Relaxed structures from a DFT study of a vacancy of Hf next to interstitial H in HfO2 (Pca21)

They can include metastable forms, forms that only their symmetry keeps from distorting, and reference structures, such as a clean host or a free molecule. Many lattices were held, and may come from another functional. Learned potentials proposed many of the starting structures, and made any amorphous part.

A supercell with the defect (1 H, 31 Hf and 64 O atoms, charge -1), relaxed in r2SCAN:
96
Lattice="10.4922 0 0 0 5.0301 10.1176 5.2461 -10.0602 0" pbc="T T T"
Hf 5.41 -8.878 0.012
Hf 13.32 -6.228 0.003
Hf 5.427 -3.831 0.039
Hf 2.796 -1.175 0.004
Hf 8.06 -6.195 0.051
O 6.632 -0.198 1.192
O 4.037 0.218 1.216
O 6.676 -5.232 1.322
O 11.927 -5.211 1.259
O 4.045 -4.851 1.286
O 9.299 -4.818 1.287
O 1.4 -0.204 1.268
O 9.26 0.176 1.267
O 11.269 -7.89 1.664
O 5.951 -7.89 1.826
O 13.832 -7.228 1.805
O 11.204 -2.845 1.799
O 3.356 -2.179 1.768
O 8.566 -2.183 1.814
O 8.648 -7.206 1.867
O 5.969 -2.879 1.872
Hf 5.051 -6.216 2.533
Hf 10.45 -6.233 2.485
Hf 12.959 -3.812 2.538
Hf 10.314 -1.166 2.536
Hf 7.64 1.086 2.5
Hf 2.478 1.153 2.515
Hf 7.71 -3.873 2.58
Hf 5.08 -1.111 2.581
O 6.637 -0.358 3.677
O 3.716 0.052 3.669
O 6.407 -5.239 3.842
O 9.095 -5.098 3.825
O 11.721 -5.116 3.768
O 3.828 -4.815 3.811
O 1.161 -0.154 3.798
O 9.088 0.256 3.818
O 12.158 -7.692 4.173
O 10.692 -7.451 4.228
O 14.943 -7.216 4.346
O 12.406 -2.811 4.347
O 9.742 -2.202 4.297
O 7.249 -7.877 4.352
O 7.222 -2.963 4.437
O 4.568 -2.166 4.354
Hf 13.275 -6.137 5.071
Hf 5.395 -3.823 5.083
Hf 10.657 -3.836 5.051
Hf 2.831 -1.105 5.073
Hf 7.976 -1.125 5.053
Hf 10.653 1.168 5.054
Hf 7.901 -6.153 5.158
O 11.853 -5.241 6.31
O 14.498 -4.858 6.329
O 9.227 -4.8 6.313
O 11.85 -0.2 6.317
O 9.28 0.194 6.321
O 6.602 -5.209 6.368
O 6.708 -0.272 6.424
O 3.933 0.184 6.38
H 5.383 1.622 6.368
O 0.723 2.199 6.841
O 3.349 2.877 6.84
O 5.929 -2.864 6.908
O 11.189 -2.881 6.865
O 3.357 -2.204 6.858
O 8.595 -2.167 6.906
O 8.525 2.839 6.851
O 5.894 2.106 7.047
Hf 5.077 -1.091 7.547
Hf 15.539 -6.219 7.611
Hf 10.277 -6.144 7.594
Hf 7.671 -3.801 7.61
Hf 12.951 -3.847 7.577
Hf 10.321 -1.178 7.586
Hf 2.478 1.135 7.56
Hf 7.703 1.1 7.596
O 11.712 -5.233 8.818
O 9.075 -4.839 8.823
O 11.73 -0.194 8.845
O 6.44 -5.215 8.861
O 14.319 -4.85 8.857
O 6.469 -0.201 8.921
O 3.857 0.214 8.891
O 9.102 0.182 8.865
O 12.428 -2.859 9.344
O 4.558 -2.165 9.401
O 9.797 -2.156 9.408
O 7.178 2.149 9.422
O 1.923 2.176 9.388
O 9.787 2.845 9.391
O 4.554 2.889 9.411
O 7.193 -2.875 9.459
Hf 10.669 -3.867 10.07
Hf 10.687 1.167 10.115
Hf 8.035 3.832 10.113

A supercell with the defect (1 H, 31 Hf and 64 O atoms, charge -1), relaxed in HSE06:
96
Lattice="10.4922 0 0 0 5.0301 10.1176 5.2461 -10.0602 0" pbc="T T T"
Hf 5.409 -8.874 0.019
Hf 13.321 -6.235 0.011
Hf 10.687 -3.86 0.002
Hf 5.425 -3.829 0.046
Hf 2.796 -1.182 0.012
Hf 8.034 -1.205 0.003
Hf 8.059 -6.2 0.059
O 6.646 -0.186 1.193
O 4.05 0.205 1.22
O 6.689 -5.224 1.327
O 11.937 -5.204 1.262
O 4.057 -4.864 1.291
O 9.31 -4.827 1.284
O 1.413 -0.194 1.271
O 9.273 0.164 1.272
O 11.284 -7.877 1.652
O 5.962 -7.879 1.813
O 13.846 -7.24 1.791
O 11.212 -2.835 1.786
O 3.363 -2.193 1.757
O 8.574 -2.193 1.805
O 8.661 -7.219 1.855
O 5.976 -2.872 1.863
Hf 5.053 -6.221 2.541
Hf 10.453 -6.23 2.485
Hf 12.957 -3.809 2.547
Hf 10.316 -1.172 2.543
Hf 7.646 1.086 2.503
Hf 2.478 1.154 2.522
Hf 7.708 -3.87 2.586
Hf 5.081 -1.117 2.59
O 6.636 -0.355 3.675
O 3.701 0.034 3.667
O 6.395 -5.229 3.847
O 9.079 -5.114 3.823
O 11.707 -5.103 3.77
O 3.815 -4.826 3.815
O 1.148 -0.142 3.798
O 9.08 0.243 3.822
O 12.162 -7.677 4.152
O 10.726 -7.453 4.207
O 7.243 -7.868 4.34
O 14.939 -7.224 4.335
O 12.396 -2.8 4.333
O 4.56 -2.177 4.343
O 9.734 -2.215 4.285
O 7.21 -2.956 4.428
Hf 13.277 -6.142 5.081
Hf 5.393 -3.82 5.092
Hf 10.656 -3.832 5.06
Hf 2.829 -1.111 5.082
Hf 7.971 -1.128 5.057
Hf 10.647 1.169 5.061
Hf 7.893 -6.154 5.165
O 11.863 -5.232 6.312
O 14.507 -4.872 6.332
O 9.234 -4.811 6.314
O 11.854 -0.192 6.318
O 9.284 0.185 6.324
O 6.609 -5.2 6.373
O 6.715 -0.273 6.436
O 3.93 0.167 6.393
H 5.391 1.629 6.371
O 3.366 -2.223 6.843
O 0.729 2.21 6.828
O 8.531 2.827 6.841
O 3.355 2.868 6.828
O 5.936 -2.857 6.899
O 11.197 -2.871 6.853
O 8.602 -2.18 6.893
O 5.904 2.117 7.039
Hf 15.54 -6.223 7.619
Hf 10.271 -6.146 7.602
Hf 7.67 -3.796 7.617
Hf 12.95 -3.846 7.585
Hf 10.317 -1.182 7.591
Hf 5.075 -1.096 7.555
Hf 2.478 1.135 7.564
Hf 7.701 1.1 7.604
O 11.695 -5.221 8.82
O 9.06 -4.852 8.826
O 11.716 -0.183 8.846
O 6.424 -5.204 8.866
O 14.304 -4.864 8.859
O 6.454 -0.19 8.927
O 3.844 0.202 8.898
O 9.088 0.168 8.868
O 12.421 -2.848 9.331
O 7.184 -2.864 9.447
O 4.549 -2.177 9.389
O 9.788 -2.168 9.396
O 1.914 2.186 9.376
O 7.169 2.157 9.416
O 9.778 2.832 9.38
O 4.545 2.878 9.4
Hf 10.668 -3.863 10.079

A supercell with the defect (1 H, 31 Hf and 64 O atoms, charge -1), relaxed in PBEsol:
96
Lattice="10.4922 0 0 0 5.0301 10.1176 5.2461 -10.0602 0" pbc="T T T"
Hf 5.412 -8.879 0.009
Hf 13.321 -6.23 0.002
Hf 5.428 -3.83 0.038
Hf 2.797 -1.173 0.001
Hf 8.061 -6.194 0.051
O 6.628 -0.2 1.194
O 4.036 0.221 1.218
O 6.672 -5.233 1.328
O 11.927 -5.21 1.262
O 4.042 -4.848 1.29
O 9.295 -4.813 1.29
O 1.399 -0.205 1.272
O 9.259 0.177 1.269
O 11.274 -7.891 1.656
O 5.952 -7.892 1.823
O 13.836 -7.228 1.8
O 11.204 -2.846 1.797
O 3.356 -2.174 1.767
O 8.567 -2.18 1.813
O 8.65 -7.204 1.863
O 5.969 -2.88 1.872
Hf 5.051 -6.215 2.53
Hf 10.453 -6.232 2.481
Hf 12.96 -3.81 2.534
Hf 10.314 -1.165 2.534
Hf 7.641 1.083 2.495
Hf 2.479 1.153 2.512
Hf 7.709 -3.872 2.579
Hf 5.079 -1.108 2.577
O 6.64 -0.357 3.679
O 3.719 0.056 3.673
O 6.408 -5.239 3.846
O 9.098 -5.097 3.829
O 11.725 -5.113 3.771
O 3.832 -4.811 3.813
O 1.166 -0.158 3.803
O 9.093 0.258 3.82
O 12.155 -7.682 4.154
O 10.703 -7.447 4.211
O 14.938 -7.215 4.343
O 12.407 -2.81 4.346
O 9.742 -2.2 4.295
O 7.246 -7.877 4.35
O 7.223 -2.963 4.436
O 4.567 -2.162 4.351
Hf 10.656 -3.837 5.047
Hf 13.276 -6.134 5.065
Hf 5.397 -3.821 5.08
Hf 2.832 -1.104 5.071
Hf 7.982 -1.123 5.051
Hf 10.657 1.17 5.052
Hf 7.899 -6.149 5.158
O 11.85 -5.243 6.313
O 14.496 -4.855 6.331
O 9.224 -4.8 6.317
O 11.853 -0.199 6.322
O 9.28 0.196 6.323
O 6.598 -5.209 6.372
O 6.709 -0.279 6.432
O 3.945 0.197 6.385
H 5.309 1.554 6.438
O 0.722 2.199 6.84
O 8.518 2.842 6.849
O 3.345 2.878 6.842
O 5.928 -2.867 6.907
O 11.19 -2.882 6.861
O 3.359 -2.198 6.856
O 8.597 -2.168 6.902
O 5.879 2.092 7.055
Hf 15.534 -6.217 7.608
Hf 10.277 -6.146 7.591
Hf 7.671 -3.802 7.607
Hf 12.949 -3.847 7.571
Hf 10.319 -1.178 7.584
Hf 5.077 -1.094 7.551
Hf 2.473 1.135 7.563
Hf 7.698 1.101 7.596
O 11.716 -5.237 8.82
O 9.077 -4.839 8.826
O 6.441 -5.218 8.865
O 14.321 -4.847 8.859
O 6.468 -0.204 8.929
O 11.729 -0.196 8.85
O 3.857 0.213 8.897
O 9.102 0.182 8.869
O 12.428 -2.861 9.338
O 4.559 -2.164 9.398
O 9.796 -2.155 9.405
O 7.18 2.146 9.425
O 1.922 2.173 9.388
O 9.785 2.846 9.387
O 4.553 2.892 9.412
O 7.193 -2.877 9.456
Hf 10.671 -3.869 10.063
Hf 10.686 1.166 10.114
Hf 8.037 3.833 10.111

A supercell with the defect (1 H, 31 Hf and 64 O atoms, charge -1), relaxed in RPBE:
96
Lattice="10.4922 0 0 0 5.0301 10.1176 5.2461 -10.0602 0" pbc="T T T"
Hf 5.413 -8.88 0.003
Hf 8.062 -6.191 0.041
Hf 5.433 -3.832 0.029
O 6.614 -0.214 1.193
O 4.021 0.238 1.21
O 6.659 -5.244 1.313
O 11.914 -5.221 1.255
O 4.029 -4.832 1.277
O 9.284 -4.803 1.286
O 1.385 -0.218 1.263
O 9.242 0.197 1.262
O 11.25 -7.907 1.678
O 5.936 -7.91 1.849
O 13.808 -7.206 1.833
O 11.189 -2.859 1.82
O 3.343 -2.153 1.789
O 8.555 -2.165 1.829
O 8.628 -7.183 1.89
O 5.956 -2.893 1.89
Hf 5.05 -6.213 2.522
Hf 10.443 -6.237 2.487
Hf 12.962 -3.81 2.528
Hf 10.311 -1.158 2.527
Hf 2.485 1.15 2.509
Hf 7.63 1.089 2.502
Hf 7.711 -3.874 2.571
Hf 5.082 -1.101 2.573
O 6.639 -0.358 3.684
O 3.755 0.093 3.682
O 6.427 -5.256 3.832
O 9.117 -5.071 3.825
O 11.74 -5.134 3.766
O 3.848 -4.801 3.803
O 1.186 -0.173 3.795
O 9.099 0.275 3.813
O 12.123 -7.719 4.219
O 10.65 -7.455 4.252
O 9.761 -2.178 4.316
O 14.952 -7.204 4.362
O 12.427 -2.827 4.37
O 4.584 -2.147 4.371
O 2.019 2.164 4.375
O 7.243 -2.978 4.454
Hf 10.661 -3.835 5.039
Hf 7.982 -1.122 5.048
Hf 10.666 1.169 5.046
Hf 7.919 -6.154 5.144
Hf 13.271 -6.138 5.054
Hf 5.401 -3.827 5.069
Hf 2.843 -1.091 5.06
O 11.842 -5.254 6.305
O 9.22 -4.787 6.309
O 14.486 -4.84 6.32
O 11.849 -0.213 6.314
O 9.274 0.209 6.314
O 6.594 -5.228 6.356
O 6.691 -0.269 6.401
O 3.952 0.221 6.356
H 5.327 1.571 6.408
O 5.914 -2.881 6.923
O 11.175 -2.897 6.884
O 3.343 -2.169 6.882
O 8.581 -2.147 6.928
O 0.71 2.179 6.862
O 3.339 2.893 6.858
O 8.508 2.855 6.864
O 5.87 2.083 7.053
Hf 5.08 -1.085 7.535
Hf 15.536 -6.217 7.6
Hf 10.285 -6.144 7.583
Hf 7.672 -3.806 7.598
Hf 12.954 -3.844 7.564
Hf 10.325 -1.173 7.581
Hf 2.481 1.136 7.553
Hf 7.701 1.099 7.581
O 11.737 -5.25 8.813
O 9.095 -4.823 8.817
O 11.749 -0.209 8.843
O 6.459 -5.231 8.853
O 14.339 -4.83 8.85
O 6.487 -0.218 8.911
O 3.875 0.229 8.881
O 9.119 0.202 8.859
O 12.445 -2.876 9.362
O 4.576 -2.144 9.424
O 9.814 -2.135 9.428
O 7.195 2.134 9.434
O 1.94 2.158 9.408
O 4.571 2.908 9.43
O 9.803 2.866 9.408
O 7.211 -2.893 9.476
Hf 10.673 -3.87 10.055
Hf 13.32 -1.191 10.113
Hf 10.688 1.165 10.11
Hf 8.038 3.84 10.104
Hf 2.798 3.862 10.111
